[r2SCAN] AgAuMg₂O₄ [Cmmm]: ρ = 7.335 g/cm3, nearest-neighbor distance averaged over all atoms = 2.039 Å, cell parameter a = 5.613 Å, b lattice parameter = 11.23 Å, lattice parameter c = 2.997 Å, Ag–neighbour distance averaged over the 2 closest atoms = 2.018 Å
[HSE06] ordered Cd₀.₆Zn₀.₄S [Cm]: ρ = 4.510 g/cm3, nearest-neighbor distance averaged over all atoms = 2.409 Å, cell parameter a = 13.40 Å, b lattice parameter = 4.011 Å, lattice parameter c = 9.883 Å, conventional-cell β = 119.4 °
[r2SCAN] CaCuAu3Al8 [C2/m]: ρ = 6.918 g/cm3, nearest-neighbor distance averaged over all atoms = 2.663 Å, cell parameter a = 5.430 Å, b lattice parameter = 12.65 Å, lattice parameter c = 6.890 Å, conventional-cell β = 112.5 °
[r2SCAN] Hf₃N₄Ti₂Zr [Cm]: ρ = 9.868 g/cm3, nearest-neighbor distance averaged over all atoms = 2.111 Å, cell parameter a = 10.07 Å, b lattice parameter = 4.621 Å, lattice parameter c = 6.165 Å, conventional-cell β = 114.1 °
[PBEsol] C₂CrNb [P4/mmm]: ρ = 7.051 g/cm3, nearest-neighbor distance averaged over all atoms = 2.137 Å, Nb–neighbour distance averaged over the 6 closest atoms = 2.151 Å, Cr–neighbour distance averaged over the 6 closest atoms = 2.151 Å
[r2SCAN] Ag₃Cu₃La₂Sr [P-62m]: ρ = 6.968 g/cm3, nearest-neighbor distance averaged over all atoms = 2.811 Å, cell parameter a = 7.850 Å, lattice parameter c = 3.928 Å, Cu–neighbour distance averaged over the 3 closest atoms = 2.617 Å, Ag–neighbour distance averaged over the 3 closest atoms = 2.617 Å
[r2SCAN] Hf₃Ni₂Si₄Ti [Amm2]: ρ = 8.957 g/cm3, nearest-neighbor distance averaged over all atoms = 2.456 Å, cell parameter a = 4.020 Å, b lattice parameter = 8.768 Å, lattice parameter c = 8.553 Å, Ti–neighbour distance averaged over the 15 closest atoms = 2.929 Å
[r2SCAN] Fe5Co6Ge [Immm]: ρ = 8.463 g/cm3, nearest-neighbor distance averaged over all atoms = 2.446 Å, cell parameter a = 4.026 Å, b lattice parameter = 5.689 Å, lattice parameter c = 12.09 Å, Fe–neighbour distance averaged over the 8 closest atoms = 2.461 Å
[r2SCAN] La2Zn3Ag5 [C2]: ρ = 7.856 g/cm3, nearest-neighbor distance averaged over all atoms = 2.727 Å, cell parameter a = 11.05 Å, b lattice parameter = 6.648 Å, lattice parameter c = 5.830 Å, conventional-cell β = 90.34 °
[r2SCAN] BaCu2InSe4 [I-42m]: ρ = 5.675 g/cm3, nearest-neighbor distance averaged over all atoms = 2.622 Å, cell parameter a = 6.880 Å, lattice parameter c = 8.594 Å, Se–neighbour distance averaged over the 3 closest atoms = 2.549 Å
[HSE06] Ba₃O₈Sr₃Ti [C2/m]: ρ = 5.111 g/cm3, nearest-neighbor distance averaged over all atoms = 2.319 Å, cell parameter a = 10.29 Å, b lattice parameter = 10.33 Å, lattice parameter c = 7.234 Å, conventional-cell β = 134.1 °
[HSE06] Au₂BaSe₄Sn [I222]: ρ = 6.639 g/cm3, nearest-neighbor distance averaged over all atoms = 2.577 Å, cell parameter a = 6.829 Å, b lattice parameter = 8.364 Å, lattice parameter c = 8.459 Å, Se–neighbour distance averaged over the 2 closest atoms = 2.499 Å
[HSE06] SrCa3Ge2S8 [C2]: ρ = 2.808 g/cm3, nearest-neighbor distance averaged over all atoms = 2.397 Å, cell parameter a = 7.632 Å, b lattice parameter = 12.31 Å, lattice parameter c = 8.569 Å, conventional-cell β = 116.4 °
[r2SCAN] S₅Sc₈SeSn₂ [Immm]: ρ = 4.334 g/cm3, nearest-neighbor distance averaged over all atoms = 2.674 Å, cell parameter a = 7.609 Å, b lattice parameter = 7.731 Å, lattice parameter c = 10.89 Å, Se–neighbour distance averaged over the 6 closest atoms = 2.670 Å
[r2SCAN] Br₅CdClRbSb [P1]: ρ = 3.763 g/cm3, nearest-neighbor distance averaged over all atoms = 2.793 Å, cell parameter a = 7.115 Å, b lattice parameter = 7.131 Å, lattice parameter c = 7.476 Å, Cl–neighbour distance averaged over the 2 closest atoms = 2.663 Å
[HSE06] B₂Ba₂CaS₃Se₃ [P1]: ρ = 3.887 g/cm3, nearest-neighbor distance averaged over all atoms = 2.210 Å, cell parameter a = 6.720 Å, b lattice parameter = 6.755 Å, lattice parameter c = 8.138 Å, average distance between each S atom and its closest neighbour = 1.801 Å